Simulation summary

Calculations on the decomposition of surface-bound PF$_3$ to surface-bound PF$_2$ and fluorine adatom on Rh(111) with optB88-vdW//rev-vdW-DF2 (remark: not checked against measurements) yield a surface reaction energy ΔE, each adsorbate in its own cell of 0.46 eV.
Calculations on the reaction [C4H10O3P]H* + Hf(NEtMe)4 → [C4H10O3P]Hf(NEtMe)3* + HNEtMe (Hf(NEtMe)4 = tetrakis(ethylmethylamido)hafnium) at a full inhibitor layer of butylphosphonic acid (bound by BuPO3H2 → PC4H10O3* + ½ H2; 5.7 per nm²), less one molecule per cell, on bare ruthenium(0001) (in-plane cell area 1.57 nm²) with rev-vdW-DF2//r2SCAN+rVV10 (remark: not checked against measurements; a chelated product may be lower; a product has no bond to the surface, and might desorb; the reference layer relaxed to a lower form) yield an adsorbed-product state energy with respect to the isolated reactants of -1.39 eV.
With HSE06-D3(BJ)//r2SCAN+rVV10, we obtain for the reaction O-[C3H9Si]* + Ru(EtCp)2 → O-Ru(EtCp)* + [C3H9Si]EtCp (Ru(EtCp)2 = bis(ethylcyclopentadienyl)ruthenium) at a full inhibitor layer of hexamethyldisilazane (bound by SiMe3(NHSiMe3) + H* → SiC3H9* + SiC3H11N; 2.8 per nm²), less one molecule per cell, on a-SiO$_2$ (4.1 OH/nm²) (in-plane cell area 1.45 nm²) (remark: not checked against measurements; one patch of a glass that a learned potential made; the separated products may be too high; the slab has a lower form) a reaction energy from the separated reactants to the separated products of 3.64 eV.
With optB88-vdW//rev-vdW-DF2, we obtain for the reaction NiCp2* → Ni(cyclo[CCHCHCHCH])(Cp)* + H* on Ni/Si-terminated NiSi(111) (remark: this method puts whole depositions too far uphill) a surface reaction energy ΔE, each adsorbate in its own cell of -1.86 eV.
With RPBE//rev-vdW-DF2, we obtain for the reaction Co(EtCp)* → Co(cyclo[C(CHCH3)CHCHCHCH])* + H* on Co(0001) (remark: this method puts whole depositions too far uphill) a surface reaction energy ΔE, each adsorbate in its own cell of 0.94 eV.
With r2SCAN+rVV10//rev-vdW-DF2, we obtain for Br atom transfer from adsorbed SiBr$_3$CH$_3$ to the Si-terminated TaSi$_2$(10$\bar{1}$2) surface, leaving SiBr$_2$CH$_3$* (remark: not checked against measurements) a surface reaction energy ΔE, each adsorbate in its own cell of -1.10 eV.
Calculations on the reaction cyclo[CH(SiCl)CHCHCHCH]* → (Cp)* + SiCl* on Si-terminated ZrSi2(021) (axes c < a < b) with optB88-vdW//rev-vdW-DF2 (remark: not checked against measurements) yield a surface reaction energy ΔE, each adsorbate in its own cell of -0.56 eV.
With rev-vdW-DF2, we obtain for the reaction Ti(C6H6)2* → Ti(cyclo[CCHCHCHCHCH])(C6H6)* + H* on Si-terminated C54-TiSi2(111) precovered with 15.4 Si per nm² (slab cell with a surface area of 1.82 nm²) (remark: this method puts whole depositions too far uphill; the surface itself rearranges; the layer rearranges into a lower form than its reference; the layer is metastable) a surface reaction energy ΔE, each adsorbate in its own cell of -1.17 eV.
Calculations on Al(CH$_3$)$_2$* + MoCl$_5$* → Al(CH$_3$)$_2$Cl* + MoCl$_4$* on Mo(321) with optB88-vdW//rev-vdW-DF2 (remark: this method puts whole depositions too far uphill) yield a surface reaction energy ΔE, each adsorbate in its own cell of -0.58 eV.
With rev-vdW-DF2//r2SCAN+rVV10, we obtain for the reaction MoF6 → MoF5* + F* (with one of the surface's O pulled off it and onto the Mo in the product's settled form) on amorphous Ta2O5 with 4.7 OH per nm² (1.27 nm² cell) (remark: not checked against measurements; one patch of a glass that a learned potential made; the slab has a lower form) a reaction energy to the adsorbed products relative to the separated reactants (annealed surface) of -1.57 eV.
Calculations on the reaction SiMe3(NMe2) → SiMe3* + NMe2* (SiMe3(NMe2) = (dimethylamino)trimethylsilane) on (110) face of tungsten with a half monolayer of atomic oxygen adsorbed in threefold hollow positions (2×1 periodicity) (in-plane cell area 1.13 nm²) with rev-vdW-DF2//r2SCAN+rVV10 (remark: not checked against measurements) yield an adsorbed-product state energy with respect to the isolated reactants of -1.27 eV.
Calculations on the reaction Mo((CH3)3CN)2(N(CH3)2)(NH2)* → Mo((CH3)3CN)2(HN(CH3)2)(NH)* on Mo/N-terminated β-Mo2N(001) with RPBE//rev-vdW-DF2 (remark: this method puts whole depositions too far uphill) yield a surface reaction energy ΔE, each adsorbate in its own cell of 1.23 eV.